According to DFT-PBEsol, GaB2N2P (space group I-4m2) (at 9 GPa) has a lowest optical phonon at the zone centre (negative if imaginary) of 223.4 cm⁻¹, a mean lattice thermal conductivity at 300 K of 84.72 W/(m K), a lattice thermal conductivity across the c axis at 300 K of 98.67 W/(m K) and a mean lattice thermal conductivity at 300 K with a single isotope of each element of 91.66 W/(m K).